First-principles data

At the r²SCAN level, tetragonal LaNiIrSnP (space group P4/nmm) shows an occupation n_5d per Ir atom of 8.1, an occupied Ir 5d band centre relative to EF of -2.56 eV, an occupation n_5s per Sn atom of 1.3, an occupied Sn 5s band centre relative to EF of -8.07 eV, an occupation n_5p per Sn atom of 2.7 and an occupied Sn 5p band centre relative to EF of -3.27 eV.